[DFT (r2SCAN)] Ag5Se2S [Imm2, orthorhombic]: K0 = 48 GPa
[DFT (r2SCAN)] NbFe2B4 [Immm]: K0 = 243 GPa